{"formula": "YScTe3", "sg": "No. 11", "xc": "r2SCAN+rVV10", "stiffness coefficient c46 [GPa]": 2.7}
{"formula": "Hf4BiSbP2", "sg": "No. 187", "xc": "r2SCAN", "plasma energy ħω_p [eV]": 2.44, "rms Fermi velocity ⟨v_F²⟩^(1/2) [×10⁵ m/s]": 4.64, "electrical resistivity times electron MFP [×10⁻¹⁶ Ω m²]": 43.6, "minimum plasma frequency [eV]": 2.13, "maximum plasma energy ħω_p [eV]": 2.58, "best-axis ρλ [×10⁻¹⁶ Ω m²]": 37.7}
{"formula": "SrCa2", "sg": "Pmmn", "xc": "r2SCAN", "V/N [A^3/atom]": 47.6}
{"formula": "NiRh2Zn", "sg": "No. 119", "xc": "r2SCAN", "stiffness coefficient c11 [GPa]": 283, "stiffness coefficient c12 [GPa]": 200, "stiffness coefficient c13 [GPa]": 179, "stiffness coefficient c33 [GPa]": 314, "stiffness coefficient c44 [GPa]": 113, "stiffness coefficient c66 [GPa]": 115}
{"formula": "Ir5BeGa4", "sg": "No. 123", "xc": "r2SCAN", "Fermi-level DOS including spin-orbit effects [per eV per atom]": 0.14}
{"formula": "Ag3Zn12Al", "sg": "P4/mmm", "xc": "r2SCAN", "ε1 at 633 nm": -32, "imaginary part of the dielectric function at 633 nm": 13}
{"formula": "Sr2MgRh4Ge3", "sg": "No. 115", "xc": "r2SCAN", "unscreened Drude ħω_p [eV]": 3.76, "lowest of the three principal unscreened plasma energies [eV]": 3.60, "lowest plasmon energy [eV]": 14.02, "Q_LSP (−ε′/ε″) at 633 nm": 0.20, "opaque-surface solar absorptance α_sol [%]": 41, "visible light transmittance of a 10 nm film [%]": 29}
{"formula": "Ta4CoAl", "sg": "No. 124", "xc": "r2SCAN", "bulk modulus B0 [GPa]": 202}
{"formula": "Ba3Zn4Si2", "sg": "No. 12", "xc": "r2SCAN", "ρλ along the worst axis [×10⁻¹⁶ Ω m²]": 69.0, "degree of spin polarization of the current [%]": -4}
{"formula": "CsBeCl3", "sg": "No. 12", "xc": "HSE06", "calculated direct gap Eg^dir [eV]": 7.46, "calculated Eg (with SOC) [eV]": 7.36}
{"formula": "AgCrF6", "sg": "No. 2", "xc": "r2SCAN+U", "stiffness coefficient c45 [GPa]": -1.4, "stiffness coefficient c46 [GPa]": 7.2, "stiffness coefficient c56 [GPa]": 15.0}
{"formula": "Ba2LaZrO6", "sg": "No. 12", "xc": "r2SCAN", "bulk modulus B0 [GPa]": 105}
{"formula": "Cs3BS3", "sg": "No. 14", "xc": "r2SCAN+rVV10", "mh at 23° to [100] [m0]": 3.5, "hole effective mass along a direction 7° from [101] [m0]": 8.4, "hole effective mass along the b axis [m0]": 10}
{"formula": "YInWO6", "sg": "P42nm", "xc": "r2SCAN", "mean atoms-in-molecules (AIM) charge on Y [e]": 2.29, "mean atoms-in-molecules (AIM) charge on In [e]": 2.03, "mean atoms-in-molecules (AIM) charge on W [e]": 3.19, "mean atoms-in-molecules (AIM) charge on O [e]": -1.25}
{"formula": "VW4Mo", "sg": "No. 164", "xc": "r2SCAN", "unscreened Drude ħω_p [eV]": 6.83, "lowest of the three principal unscreened plasma energies [eV]": 6.44, "lowest plasmon energy [eV]": 15.91, "Q_LSP (−ε′/ε″) at 633 nm": 0.03, "opaque-surface solar absorptance α_sol [%]": 37, "visible light transmittance of a 10 nm film [%]": 18}
{"formula": "CaMg3Ge2", "sg": "No. 12", "xc": "r2SCAN", "V/N [A^3/atom]": 22.4}
{"formula": "SrMg3In", "sg": "No. 11", "xc": "r2SCAN", "magnitude of CQ(In) [MHz]": 84.8, "highest-frequency In NQR line [MHz]": 13.4}
{"formula": "Sc5Mg2RuIr2", "sg": "No. 127", "xc": "r2SCAN", "ρλ along the worst axis [×10⁻¹⁶ Ω m²]": 29.0}
{"formula": "Sr2Bi3", "sg": "No. 52", "xc": "r2SCAN+rVV10", "mean Bader basin volume V_Bader of Sr [Å³]": 21.4, "mean Bader basin volume V_Bader of Bi [Å³]": 44.1}
{"formula": "gillespite I (BaFeSi4O10)", "xc": "r2SCAN+U", "me* [m0]": 0.55}
{"formula": "Lu5Ge3C", "sg": "No. 193", "xc": "r2SCAN", "plasma energy ħω_p [eV]": 2.19, "rms Fermi velocity ⟨v_F²⟩^(1/2) [×10⁵ m/s]": 2.44, "electrical resistivity times electron MFP [×10⁻¹⁶ Ω m²]": 27.8, "minimum plasma frequency [eV]": 1.42, "maximum plasma energy ħω_p [eV]": 3.23, "best-axis ρλ [×10⁻¹⁶ Ω m²]": 14.3}
{"formula": "CeBr2Cl", "sg": "No. 11", "xc": "HSE06", "calculated band gap [eV]": 4.45}
{"formula": "LiTl2US4", "sg": "No. 10", "xc": "r2SCAN shifted to the HSE06 gap", "calculated absorption onset energy minus bandgap [eV]": 0.49, "optical absorption edge at 10 μm⁻¹ (direct transitions only) [eV]": 2.87, "α_dir(589 nm) [per μm]": 0.67, "ideal solar cell efficiency for a 0.5 μm thick absorber with direct absorption only [%]": 17.4}
{"formula": "Cs3KBi2O5", "sg": "No. 8", "xc": "r2SCAN+rVV10", "conduction-band density-of-states effective mass [m0]": 4.0, "effective DOS Nc (T = 300 K) [per cm³]": 2e+20, "energy of the next conduction band above the lowest one [eV]": 0.15, "hole effective mass mp* [m0]": 7.6, "hole density-of-states effective mass [m0]": 6.0, "effective density of states in the valence band at 300 K [per cm³]": 3.7e+20}
{"formula": "Pu2Ni2Sn", "sg": "No. 127", "xc": "r2SCAN", "number of electrons in occupied 6d states per Pu atom": 2.7, "Pu 6d-band center vs. EF (occupied states) [eV]": -2.69, "number of electrons in occupied 5f states per Pu atom": 5.3, "Pu 5f-band center vs. EF (occupied states) [eV]": -1.27, "number of electrons in occupied 3d states per Ni atom": 8.8, "Ni 3d-band center vs. EF (occupied states) [eV]": -2.06}
{"formula": "YNi4Cu", "sg": "No. 65", "xc": "r2SCAN", "V/N [A^3/atom]": 13.4}
{"formula": "Ba2Ir3As4", "sg": "No. 69", "xc": "r2SCAN", "reflectance at 450 nm [%]": 45, "reflectance at 550 nm [%]": 44, "reflectance at 633 nm [%]": 42, "reflectance at 650 nm [%]": 41}
{"formula": "PtB", "sg": "No. 166", "xc": "r2SCAN", "5d-projected local density of states at the Fermi level per eV per platinum atom": 0.18, "2p-projected local density of states at the Fermi level per eV per boron atom": 0.12}
{"formula": "Ca4Rh3C5", "sg": "No. 12", "xc": "r2SCAN", "optical absorption per unit volume of a small spherical particle in water between 400 and 700 nm [μm²/μm³]": 20, "optical absorption per unit volume of a small spherical particle in water between 700 and 1350 nm [μm²/μm³]": 6.2}
{"formula": "Cu3Au12Al", "sg": "No. 123", "xc": "r2SCAN", "CIELAB lightness L*": 82, "CIELAB red-green coordinate a*": 13, "CIE 1976 b* coordinate": 14, "C*ab": 19}
{"formula": "Zr3Rh2AuAl3", "sg": "No. 189", "xc": "r2SCAN", "4d-projected local density of states at the Fermi level per eV per zirconium atom": 0.29, "4d-projected local density of states at the Fermi level per eV per rhodium atom": 0.24, "5d-projected local density of states at the Fermi level per eV per gold atom": 0.034, "3p-projected local density of states at the Fermi level per eV per aluminum atom": 0.13}
{"formula": "Ca2CrSbO6", "sg": "P21/m", "xc": "r2SCAN+U", "bulk modulus B0 [GPa]": 173}